DFT results

With DFT (PBEsol), we obtain for W$_2$Nb$_5$ in I4/mmm a bulk modulus of 215 GPa.
With DFT (PBEsol), we obtain for a neutral platinum monovacancy (VPt) in Cu$_4$PtNb in F$\bar{4}$3m (24 atoms per supercell) (remark: doubtful: the average over energy may be far from the value at the Fermi level itself, and can even change the other way) a density of states within about 0.4 eV of the Fermi level of 0.529 states/eV per atom.
Calculations on a (010)-oriented Pd$_8$Pt$_3$Mg$_2$ surface in P$\bar{1}$ (film 17.7 angstroms in thickness) with BEEF-vdW (remark: doubtful: it includes the strain energy of another functional's geometry) yield a surface energy of 1.54 J/m².
With r2SCAN+D3(BJ), we obtain for selenium-site arsenic (AsSe) (next to 1 Mo and 2 Re) in a sheet of ReMoTaSe$_6$ (on 1 of 18 sublattice sites) (remark: doubtful) an electron affinity of 5.19 eV.
With r2SCAN meta-GGA, we obtain for a neutral copper antisite on the germanium site (CuGe) in GaCu$_2$CaGe in Imm2 (25-atom cell, μ$_i$ = μ$_i$(pure element)) a defect formation energy of 1.12 eV.
With SevenNet-l3i5 (machine-learned potential), we obtain for Al$_3$Zn$_4$ in P6$_3$/m an elastic constant C44 of 9.71 GPa, a Poisson's ratio (Hill average) of 0.426, a longitudinal speed of sound in a polycrystal of 4.138 km/s, a transverse speed of sound in a polycrystal of 1.488 km/s and an elastic Debye temperature of 199.3 K.
With DFT (PBEsol), we obtain for a neutral palladium monovacancy (VPd) in Pd$_2$TiSc in P4/mmm (32-atom cell, μ$_i$ = μ$_i$(pure element)) a defect formation energy of 2.11 eV.
With HSE06 hybrid DFT, we obtain for neutral interstitial gallium (Ga$_{i}$) in Ga$_2$PdPt$_3$Y$_2$ in P3m1 (32-atom cell, μ$_i$ = μ$_i$(pure element)) (remark: doubtful: it includes the strain energy of another functional's geometry) a defect formation energy of -0.12 eV.
Calculations on sulfur-site antimony (SbS) in AsS in C2/m (on 1 of 24 sublattice sites) with vdW-DF2 yield a density of states within about 0.4 eV of the Fermi level of 0.110 states/eV per atom.
With PET-OMat-S (machine-learned potential), we obtain for a neutral antimony monovacancy (VSb) (site 2 of 6) in GaInSb$_2$ in Pm (24-atom cell, μ$_i$ = μ$_i$(pure element)) a defect formation energy of 1.85 eV.
Calculations on copper-site manganese (MnCu) in stannite SnCoCu$_2$S$_4$ (on 1 of 8 sublattice sites) with vdW-DF-cx (remark: doubtful: the moment doesn't fit the electron count, so bands are partly filled on this k-mesh) yield a net spin moment of the cell of 4.672 μB and a largest spin moment on one atom of 4.143 μB.
Calculations on aluminum-site zinc (ZnAl) (site 1 of 2) in Al$_2$InScN$_4$ in Pmm2 (on 1 of 8 sublattice sites) with MVS (remark: doubtful) yield a net spin moment of the cell of 0.479 μB and a largest spin moment on one atom of 0.065 μB.
Calculations on a (11$\bar{2}$0)-oriented Al$_2$AsSb surface in P3m1 (film 6.3 angstroms in thickness) with r2SCAN meta-GGA yield an ionization potential of 5.37 eV.
With HSE06 hybrid DFT, we obtain for Cu$_3$Co in C2/m a net moment of 0.50 μB per atom.
With DFT (PBEsol), we obtain for a Li dopant on a Pd site in Cu4PdEr in F-43m, #216 (1 in 4) a lattice constant a of 6.970 Å, a mean distance from the doped site to its 16 nearest neighbours of 2.927 Å and a change in volume per atom of 0.682 %.
Calculations on a neutral Bi-on-Li antisite in LiSn2BiSe4 in P2/m (32-atom cell, from the pure elements) with r2SCAN meta-GGA yield a defect formation energy of 2.73 eV.